* aqueous Al–Sb oxidation reaction between H₂O₂ and the Al(OH)₂(H₂O)–SbH₂ molecular cluster model of AlSb, 3 extra explicit H2O, [etchant] = 1 M, multistep oxidation pathway: ωB97M-V/SMD//B3LYP-D4 (remark: this method missed its lab check; includes the metal's uptake of water; the metal may hold too few waters) free energy of the hydrogen-transfer transition state TS2 with respect to the isolated reactants at 25 °C 24.4 kJ/mol, G_rel(TS3) referenced to separated reactants, Sb-O bond making, Al-Sb and O-O bond breaking plus H transfer, 25 °C 35.6 kJ/mol
* amorphous multicomponent oxide with In, Ga and Zn cations in a mole ratio of 3:2:1, O atom (bonded to 2 In and 2 Ga at 1.84 to 2.51 Å), defect-free, melt-quenched sample 4: r2SCAN with semicore states (remark: such values missed their lab check; a learned potential made the glass; the sign means little, as η is near 1) ¹⁷O quadrupole coupling C_Q (eQV_zz/h) -3.25 MHz